Calculated properties

Si(100)-(2×1) with two H per dimer, one on each dimer atom, reaction PH2(tBu) → PH(tBu)* + H* (opening one of the surface's Si-Si bonds; PH2(tBu) = (tert-butyl)phosphine), 1.18 nm² supercell; ωB97M-V//r2SCAN+rVV10 (remark: r2SCAN+rVV10 missed its lab check on barriers); ETS − EIS, with the adsorbed state as initial state (IS) 1.42 eV; transition-state energy relative to the separated reactants 0.98 eV